Simulation summary

harmonic transition-state theory on RPBE//rev-vdW-DF2 predicts that the surface reaction TiI4(ads) → TiI3(ads) + I(ads) on C49-TiSi2(021) with Si termination (lattice parameters a < c < b) (remark: the surface itself rearranges; the saddle has no imaginary mode on a rigid slab; it probably has a faster way to split) has a log10 of the forward rate constant in s⁻¹ (200 °C) of 12.3, a log10 of the forward rate constant in s⁻¹ (300 °C) of 12.4 and a log10 of the forward rate constant in s⁻¹ (400 °C) of 12.5.
r2SCAN molecular dynamics gives the recoil ejection of OH from the surface of hydroxylated α-Al2O3(0001), with 15.3 bridging OH per nm² (kick along the outward normal to the group OH as a whole, which has 2 O-Al bonds to the surface and whose O lies 0.86 Å below the highest atom, 1.37 nm² cell at 0 K) (remark: not checked against measurements) an outward kinetic energy left to the OH once it has escaped (estimated after a recoil of 9.031 eV) of 0.56 eV and an outward kinetic energy left to the OH once it has escaped (estimated after a recoil of 9.747 eV) of 1.27 eV.
r2SCAN+rVV10 predicts that the etch reaction AlF3(s) + 3 NH3(g) → Al(NH2)3(g) + 3 HF(g) of solid AlF3 in R-3c has an overall reaction energy per atom removed of 6.49 eV.
DLPNO-CCSD(T)/CBS//B3LYP-D4 plus ωB97M-V/SMD solvation with no outer waters predicts that the aqueous equilibrium [Sn(H2O)6]⁴⁺ + Cl⁻ ⇌ [SnCl(H2O)5]³⁺ + H2O (remark: the same calculation in ωB97M-V/SMD missed its lab check; the method's mean absolute error on like measurements is 9.5 log units) has a log10 of the binding constant at 25 °C of 23.7.
RPBE//rev-vdW-DF2 predicts that the reaction RhCp(CO)2* + O* → RhCp(CO)* + CO2* on Rh(211) (remark: this method puts whole depositions too far uphill; a bond is so stretched that an adsorbate may be little more than its pieces) has a reaction energy (each species adsorbed separately) of 0.66 eV.
HSE06-D3(BJ)//r2SCAN+rVV10 predicts that the reaction O-[C4H12NSi]* + Ru(dmpd)2 → O-Ru(dmpd)* + [C4H12NSi]dmpd (Ru(dmpd)2 = bis(2,4-dimethylpentadienyl)ruthenium) at a full inhibitor layer of bis(dimethylamino)dimethylsilane (bound by SiMe2(NMe2)2 + H* → SiC4H12N* + C2H7N; 2.1 per nm²), less one molecule per cell, on non-crystalline SiO2 with 4.1 surface OH groups per square nanometer (1.45 nm² cell) (remark: not checked against measurements; from a constrained structure, not a true saddle; one patch of a glass that a learned potential made; the reference layer relaxed to a lower form; the slab has a lower form) has a transition-state energy (relative to the separated reactants) of 4.03 eV and an activation barrier (from the adsorbed state) of 4.89 eV.
HSE predicts that a vacancy of O next to a vacancy of Ti in anatase TiO2 in I41/amd (charge -1, spin 1/2, about Cs symmetry, nucleus: O with 3 Ti at 1.94 to 1.98 Å, 2.65 Å from the atom with the most spin, mean of 2 alike) (remark: this charge is never the stable one) has a net p spin on the atom (in its PAW sphere) of 0.035 electrons.
scalar-relativistic MP2 predicts that the isolated neutral He–S diatomic system (lowest electronic state found, relative to the separate atoms) (remark: not checked against measurements) has an interaction energy (0.6 Å apart) of 63.63 eV, an interaction energy (0.7 Å apart) of 35.56 eV, an interaction energy (0.8 Å apart) of 20.11 eV, an interaction energy (0.9 Å apart) of 11.61 eV, an interaction energy (1 Å apart) of 6.974 eV and an interaction energy (1.1 Å apart) of 4.475 eV.